* Hf2IrCo2 intermetallic (P4/mbm, #127): optB86b-vdW (remark: doubtful: it includes the strain energy of another functional's geometry) formation energy per atom -0.56 eV per atom
* scandium niobium nitride (ScNbN2) (P63/mmc, #194), (11-20) facet, film 4.6 angstroms in thickness: HISS calculated band gap 0.00 eV